First-principles data

DFT (r2SCAN) run on LuSc3O6 in R3 finished: theoretical band gap = 4.82 eV
SG4 run on Ti₃NbCo₄Ni₂Al₂ in Cm finished: theoretical band gap = 0.00 eV
DD-RSH-CAM run on K₅AuI₄ in C2/m finished: theoretical band gap = 4.89 eV
DD-r2SCANH run on Ba₂LuTaO₆ in Fm3̄m (remark: doubtful: the cell's symmetry or starting geometry may have kept it from a lower structure) finished: theoretical band gap = 6.02 eV
LAK run on CaNiAlSi2 in I-4m2 finished: theoretical band gap = 0.00 eV
hybrid DFT (HSE06) run on Sc2RuMg2 in I4/mmm finished: theoretical band gap = 0.00 eV
HISS run on PbCdSn2Se4 in P2/m, +0.75% uniaxial strain along [100] finished: theoretical band gap = 0.00 eV
hybrid DFT (HSE06) run on Sr₂CrO₂Cl₂ in I4/mmm (remark: not the ground state) finished: theoretical band gap = 3.48 eV
SCAN run on Pb4S2SeTe in P4mm finished: theoretical band gap = 0.64 eV
WC run on CsRbLiBi in P2₁/m finished: theoretical band gap = 0.51 eV
DFT (r2SCAN) run on MgCd₂ZnSe₄ in Pm, 0.5 GPa finished: theoretical band gap = 1.64 eV
DD-RSH-CAM run on RbTaOBr₄ in C2 finished: theoretical band gap = 4.42 eV